subsurface F interstitial in Al-terminated γ-TiAl(110), indices of the four-atom cell, the most weakly bound atom of an adsorbed layer of 10.2 F atoms/nm² (7 per cell), with the others left on the surface, most stable site up to 2.15 Å deep by RPBE on rescaled rev-vdW-DF2 geometries (remark: the same calculation in rev-vdW-DF2 missed its lab check on pure metals; metastable, as a structure with another adatom moved lies lower) => energy relative to F on the surface 2.55 eV